First-principles data

RPBE//rev-vdW-DF2 gives Rh(acac)(CO)2* = Rh(acac)(CO)* + CO* on O-covered Rh(211), 7.9 O per nm² (1.78 nm² cell, acac: acetylacetonate) (remark: it binds differently on the clean surface) a transition-state destabilisation relative to the clean surface, both energies referenced to the gas (positive = less stable) of 4.02 eV.

r2SCAN+rVV10//rev-vdW-DF2 predicts that the reaction N2O* → N2* + O* on Ru(0001) precovered with 1.9 chd per nm² (1.59 nm² cell, chd: 1,3-cyclohexadiene) (remark: the same calculation in rev-vdW-DF2 missed its lab check on clean surfaces' barriers; the clean surface's value is doubtful; the clean surface's cell may differ in width) has a transition-state destabilisation relative to the clean surface, both energies referenced to the gas (positive = less stable) of -0.06 eV.